According to MACE-MPA-0 (machine-learned potential), vanadium monoselenide (#194) (under uniaxial strain of -1% in the [0001] direction) (remark: not the ground state; without LO-TO splitting) has a highest zone-center phonon of 206 cm-1.
According to DFT-PBEsol, Ta6CN2 (P-31m) has a computed band gap of 0.0 eV.
At the DFT (r2SCAN) level, WIrTiAl (#216) shows a density of 12.43 g/cm³, a mean distance to the nearest neighbour of 2.694 Å, a lattice constant a of 6.222 Å and a mean distance from the W site to its 8 nearest neighbours of 2.694 Å.
According to rev-vdW-DF2, Fe<sub>2</sub>CuPt (#123) has a density of states within about 0.4 eV of the Fermi level of 0.732 states/eV per atom, a spin polarisation near the Fermi level of -47.58 % and a largest spin moment on one atom of 2.780 μB.
According to rVV10, SnMo<sub>3</sub>S<sub>6</sub>Te<sub>2</sub> (#156) has a density of states within about 0.4 eV of the Fermi level of 0.149 states/eV per atom.
According to hybrid DFT (HSE06), Ba<sub>2</sub>TeH<sub>2</sub> (#164) (at 8 GPa) has a computed smallest direct gap of 2.521 eV.
According to DFT-PBEsol, ordered Sn<sub>0.2</sub>Si<sub>0.8</sub>C (#156) has an electron effective mass of 0.36 m_e.
According to DFT-PBEsol, Al<sub>6</sub>As<sub>5</sub>Sb (#21) has a hole mass (harmonic mean over directions) of 0.257 m_e, a shear modulus (Hill average) of 37.09 GPa, a Young's modulus (Hill average) of 94.24 GPa, a Poisson's ratio (Hill average) of 0.271 and a Vickers hardness (empirical estimate) of 5.600 GPa.